Simulation summary

F/Si(110) at a coverage of one F on every top-layer Si atom, etch step (*Si)(*SiF)2SiF + H2O(g) + H2O(g) → (*Si)(*SiF)2Si(OH) + HF(g) + H2O(g) (H2O replacing F, with a second H2O as the proton's relay), lateral cell size: 1.25 nm²; transition-state theory on HSE06-D3(BJ)//r²SCAN+rVV10 (remark: r2SCAN+rVV10 missed its lab check on barriers; a higher saddle may lie on the way; the products lie above the transition state); decadic logarithm of the barrier-crossing rate constant in s⁻¹ from the adsorbed state at 25 °C -2.3; decadic logarithm of the barrier-crossing rate constant in s⁻¹ from the adsorbed state at 250 °C 3.7; decadic logarithm of the barrier-crossing rate constant in s⁻¹ from the adsorbed state at 600 °C 6.9
gaseous Ru(MeCp)(dmpd), name: (2,4-dimethylpentadienyl)(methylcyclopentadienyl)ruthenium; B2GP-PLYP-D3(BJ)//ωB97X-D3(BJ) (remark: not checked against measurements; the ion is at best metastable); electron affinity (adiabatic, anion rearranged) -0.69 eV; vertical detachment energy of the rearranged anion 1.14 eV
TS for the homogeneous vapor-phase exchange of ligands that converts CuI and SiH2Cl2 into CuCl and SiH2ClI, via the spin-singlet route; ωB97X-D3(BJ); unsigned imaginary frequency ν_i 136 1/cm; length of the additional Cu-Si bond between the two reactants 2.34 Å; Mayer bond order (MBO) of the additional Cu–Si bond linking the reactants 0.52; Hirshfeld charge of the first reactant fragment 0.14 e
monoclinic HfO2 [P21/c], P dopant on a Hf site, ground-state structure at each charge state q; DD-r²SCAN (remark: not checked against measurements); lowest eigenvalue of the elastic dipole tensor in charge state -1, with the Fermi level at the VBM (positive for lattice expansion) 0.8 eV; middle eigenvalue of the elastic dipole tensor, charge state -1, E_F at the valence band maximum (positive for lattice expansion) 8.0 eV; largest principal value of the elastic dipole tensor in charge state -1 with the Fermi level at the VBM (positive for lattice expansion) 13.5 eV